Calculated properties

When alpha-PbO2-type zinc(II) fluoride is calculated with HSE06, the theoretical lowest direct bandgap is 6.22 eV, the D_calc is 4.94 g/cm³ and the E_compound − E_competing phases is 5 meV atom⁻¹. Experiment gives ZnF2 (P42/mnm) a band gap of 7.0 eV. Experiment gives ZnF2 (tetragonal, P42/mnm) a density of 4.9 g/cm³. We ran r2SCAN on the (130) face of monoclinic Li2MgCrRe2B6P12 [Cm] (no spin) (remark: may be polar) and found that its surface formation energy is 1.8 J m-2. When tetragonal SrBi2Ti2Nb2O12 [P-4m2] is calculated with r2SCAN, the D_calc is 6.62 g/cm³, the E_compound − E_competing phases is 220 meV atom⁻¹, the cohesion energy is 5.85 eV atom⁻¹ and the N(EF) is 0.45 per eV per atom. We ran r²SCAN+rVV10 on 2H-SnS2 [P-3m1] and found that its mean atomic volume is 23 Å³ per atom. We ran r2SCAN on orthorhombic Cs7GaAs2 [Immm] and found that its mean atomic volume is 74 Å³ per atom. We ran r2SCAN on trigonal ordered Sc0.5Al0.5N [P3m1] and found that its E_f is -1.7 eV atom⁻¹. When rhombohedral GeMoN4 [R3m] is calculated with G0W0@r²SCAN (with r²SCAN's spin-orbit coupling added), the smallest direct bandgap in single-shot GW (G₀W₀) with spin–orbit effects is 2.03 eV and the smallest vertical gap minus band gap by single-shot GW including spin-orbit effects is 0.19 eV. When orthorhombic dicalcium stannate [Pbca] is calculated with r2SCAN, the D_calc is 4.61 g/cm³, the E_compound − E_competing phases is 43 meV atom⁻¹ and the cohesion energy is 5.37 eV atom⁻¹. When the (20-1) face of monoclinic Fe2CoNi3Pt3 [C2] is calculated with r2SCAN, the surface formation energy is 1.9 J m-2. We ran r2SCAN on monoclinic Ag2Au3Ga [C2/c] and found that its mean atomic volume is 17 Å³ per atom. When alpha-phosphorus(V) nitride [C2/c] (wavelength: 248, thickness: 2000, diameter: 50, bias: 3, gap: HSE06, bands: semilocal, shift: -0.42) is calculated with AMSET (on r²SCAN's bands) (remark: with an input set by hand), the electron mobility (μe) in the PD is 26.3 cm² V⁻¹ s⁻¹ and the hole mobility in the photodiode is 30.1 cm² V⁻¹ s⁻¹. When monoclinic strontium metaborate [P2_1/c] is calculated with r2SCAN, the ε_inf is 2.90, the lowest optical phonon frequency at Γ is 88 cm^-1 and the max. Gamma-point phonon frequency (incl. LO/TO splitting) is 1221 cm^-1. We ran r²SCAN+rVV10, for the best-conducting or the mean polarisation on orthorhombic Bi8Te [Pnma] (wavelength: 633, thickness: 10) and found that its first plasmon energy Ep (best-conducting or mean polarisation) is 14.11 eV. When tetragonal FeCo4Ni [P4/mmm] is calculated with r2SCAN, the mean atomic volume is 11 Å³ per atom. We ran r²SCAN+rVV10, for the best-conducting or the mean polarisation on cubic In4ON3 [P-43m] and found that its first plasmon energy Ep (best-conducting or mean polarisation) is 1.51 eV. We ran r2SCAN on trigonal SrZnGaSi5As2 [P-3m1] and found that its bulk elastic modulus is 76 GPa.